Calculated properties

We ran the RPA on a reaction (on r2SCAN's orbitals) on Ga₃Cu₃SiSe₈ (P4̄) and found that its energy cost of releasing solid selenium (RPA) is 0.81 eV per Se atom.